Computed values

formula & system & method & remark & result \\
\hline
non-crystalline In-Ga oxide of metal composition In:Ga = 1:2 & Ga atom (bonded to 5 O; 3.41 Å from the defect) at interstitial H (charge -1; as H on metal; nearest metals Ga at 1.7 Å, In at 1.9 Å, In at 2.4 Å, Ga at 2.9 Å and Ga at 3.4 Å) & LAK on r2SCAN geometries & such values missed their lab check; a learned potential made the glass; usually not the lowest form at this charge & nuclear quadrupole coupling constant C_Q of ⁷¹Ga 17.1 MHz \\
amorphous In-Ga-Zn-O (In:Ga:Zn = 2:3:1) & Ga atom (bonded to 4 O; 3.90 Å from the defect) (the lower in coupling of 2 such) at an O vacancy (charge 0; the missing O was bonded to 1 In and 2 Ga; nearest metals Ga at 1.7 Å, Ga at 1.8 Å, In at 2.6 Å, In at 3.2 Å and Zn at 3.5 Å) & DFT-r2SCAN & such values missed their lab check; a learned potential made the glass & nuclear quadrupole coupling constant C_Q of ⁷¹Ga -8.9 MHz; ηQ 0.55 \\
non-crystalline Ga-Zn oxide of metal composition Ga:Zn = 5:1 & Ga atom (bonded to 4 O at 1.80 to 1.93 Å), defect-free, quenched sample 7 & DFT-r2SCAN & such values missed their lab check; a learned potential made the glass & nuclear quadrupole coupling constant C_Q of ⁷¹Ga -19.1 MHz; ηQ 0.75 \\
non-crystalline Ga-Zn oxide of metal composition Ga:Zn = 2:1 & Ga atom (bonded to 4 O; 3.15 Å from the defect) at interstitial H (charge -1; as H on metal; nearest metals Ga at 1.5 Å, Ga at 2.5 Å, Ga at 2.8 Å, Ga at 3.0 Å and Ga at 3.1 Å) & DFT-r2SCAN & such values missed their lab check; a learned potential made the glass; usually not the lowest form at this charge & nuclear quadrupole coupling constant C_Q of ⁷¹Ga 17.2 MHz; ηQ 0.85 \\
amorphous InGaZnO4 with a low mass density of 5.53 g cm⁻³ & Ga atom (bonded to 4 O; 3.72 Å from the defect) at an O vacancy with one H 2.7 Å away (charge -1; as H on metal; the missing O was bonded to 1 Ga and 2 Zn; the metals nearest to the vacant site are Ga at 1.4 Å, Zn at 1.8 Å, Ga at 2.9 Å, Zn at 3.4 Å and Ga at 3.7 Å) & DFT-r2SCAN & such values missed their lab check; a learned potential made the glass; metals trap two of the electrons, and in HSE06 such forms are almost never as stable as charge +1 & nuclear quadrupole coupling constant C_Q of ⁷¹Ga -13.8 MHz; ηQ 0.47 \\
amorphous In-Ga oxide (In:Ga = 2:1) & Ga atom (bonded to 5 O at 1.85 to 2.03 Å), defect-free, quenched sample 6 & DFT-r2SCAN & such values missed their lab check; a learned potential made the glass & nuclear quadrupole coupling constant C_Q of ⁷¹Ga 9.8 MHz; ηQ 0.07 \\
amorphous Ga-Zn oxide (Ga:Zn = 1:1) & Ga atom (bonded to 5 O at 1.82 to 2.28 Å), defect-free, quenched sample 3 & HSE06 on r2SCAN geometries & such values missed their lab check; a learned potential made the glass & nuclear quadrupole coupling constant C_Q of ⁷¹Ga -30.6 MHz \\
amorphous In-Ga-Zn oxide (In:Ga:Zn = 2:1:3) & Ga atom (bonded to 4 O; 3.73 Å from the defect) at an O vacancy (charge +2; the missing O was bonded to 2 In and 1 Zn; nearest metals In at 2.3 Å, In at 2.5 Å, Zn at 2.8 Å, Ga at 2.9 Å and Ga at 3.0 Å) & HSE06 on r2SCAN geometries & such values missed their lab check; a learned potential made the glass & nuclear quadrupole coupling constant C_Q of ⁷¹Ga -14.2 MHz \\